| Formula | Space group | System | Functional | Result | measured |
|---|---|---|---|---|---|
| CoPt7 | Fm-3m | - | r2SCAN | average phonon frequency of the Co atoms 160 1/cm; average phonon frequency of the Pt atoms 121 1/cm | - |
| In<sub>2</sub>O<sub>3</sub> | Pnma | - | r2SCAN | calculated minimum direct energy gap 0.93 eV | In2O3 (cubic, Ia-3): band gap 2.8 eV |
| ordered HgGe<sub>0.5</sub>Si<sub>0.5</sub>P<sub>2</sub> | I-4 | - | r2SCAN | Kurtz–Perry effective second-harmonic generation coefficient d<sub>KP</sub> 158 pm/V; largest nonlinear optical coefficient d with fundamental and second harmonic polarised in the same direction 216 pm/V; Miller's delta 0.090 pm/V | - |
| K2Zr(BO3)2 | R-3m | at 300 K | r2SCAN | median phonon group velocity (heat-carrying modes, κ<sub>max</sub> direction) 2.4 km/s; median lifetime of the phonons responsible for heat conduction along the easiest heat-flow direction 2.9 ps | - |
| Ga3AsS3 | Cm | - | r2SCAN | largest squared electromechanical coupling factor for thickness-shear vibration 2.4 %; highest transverse thin-film piezoelectric coefficient e<sub>31</sub>,f 0.26 C m⁻²; maximum thin-film energy harvesting figure of merit 0.68 GPa | - |
| ZnInGaO4 | R3m | - | r2SCAN | sum of the 0 K compliance matrix elements S<sub>11</sub> and S<sub>12</sub> 3.55 1/TPa; S<sub>13</sub> at 0 K -1.70 1/TPa; S<sub>33</sub> at 0 K 5.37 1/TPa | - |
| monoclinic Y<sub>2</sub>O<sub>3</sub> | C2/m | - | r2SCAN | average phonon frequency of the Y atoms 193 1/cm; average phonon frequency of the O atoms 395 1/cm | - |
| YPtP | P-6m2 | - | PBEsol + SOC | electrical resistivity at 300 K 31.0 μΩ-cm | - |
| GdO<sub>2</sub> | C2/m | - | r2SCAN | frequency of the highest phonon mode 865 1/cm; average phonon frequency 315 1/cm; T<sub>D</sub> derived from the average phonon frequency 604 K; width of the widest forbidden frequency range between phonon bands 309 1/cm; zero-point vibrational energy 58.5 meV per atom; specific heat c<sub>v</sub> at 298 K 0.320 kJ/(kg K) | - |
| Ag<sub>4</sub>Au<sub>4</sub>In | I4/mmm | - | r2SCAN | phonon contribution to the Helmholtz free energy (T = 50 K) 15 meV per atom; phonon contribution to the Helmholtz free energy (T = 100 K) 7 meV per atom; phonon contribution to the Helmholtz free energy (T = 200 K) -26 meV per atom; phonon contribution to the Helmholtz free energy (T = 298 K) -70 meV per atom; phonon contribution to the Helmholtz free energy (T = 600 K) -250 meV per atom; phonon contribution to the Helmholtz free energy (T = 1000 K) -550 meV per atom | - |
| Na<sub>2</sub>Ti<sub>2</sub>As<sub>2</sub>O | I4/mmm | - | r2SCAN | phonon contribution to the Helmholtz free energy (T = 50 K) 39 meV per atom; phonon contribution to the Helmholtz free energy (T = 100 K) 36 meV per atom; phonon contribution to the Helmholtz free energy (T = 200 K) 20 meV per atom; phonon contribution to the Helmholtz free energy (T = 298 K) -5 meV per atom; phonon contribution to the Helmholtz free energy (T = 600 K) -126 meV per atom; phonon contribution to the Helmholtz free energy (T = 1000 K) -344 meV per atom | - |
| Rb2Zr3OF12 | R-3m | - | r2SCAN | one-dimensional rms displacement of Rb atoms at 0 K 0.053 Å; one-dimensional rms displacement of Zr atoms at 0 K 0.033 Å; one-dimensional rms displacement of O atoms at 0 K 0.053 Å; one-dimensional rms displacement of F atoms at 0 K 0.062 Å | - |